tetragonal Rh3MnLa2As4 (P-4m2) | r2SCAN | rigidity modulus 41.9 GPa | Young's modulus of elasticity 113 GPa | Poisson coefficient 0.35 | calculated density 8.23 g/cm³ | B 121 GPa | elastic anisotropy (universal index) 0.20